First-principles data

We ran r2SCAN meta-GGA on NbRb₂SbO₆ (P2₁/m, #11) and found that its atomic volume is 18.6 Å^3/atom.

We ran r2SCAN meta-GGA on Zn₂SrP₂ (P3̄m1, #164) and found that its atomic volume is 20.5 Å^3/atom.

We ran r2SCAN+rVV10 on Ga₃Ir₂ (P3̄m1, #164) and found that its atomic volume is 15.6 Å^3/atom.

When NaK₂BN₂ (C2/m, #12) is calculated with HSE06 hybrid DFT, the atomic volume is 17.0 Å^3/atom.